Simulation summary

According to r²SCAN, monoclinic Al3Rh2Sr2 [C2/m] has a 46 component of the elastic stiffness tensor in Voigt notation of 4.5 GPa.
At the r²SCAN level, hexagonal InPtU [P-62m] shows a 11 component of the elastic stiffness tensor in Voigt notation of 153 GPa, a 12 component of the elastic stiffness tensor in Voigt notation of 65.7 GPa, a 13 component of the elastic stiffness tensor in Voigt notation of 103 GPa, a 33 component of the elastic stiffness tensor in Voigt notation of 167 GPa and a 44 component of the elastic stiffness tensor in Voigt notation of 58.2 GPa.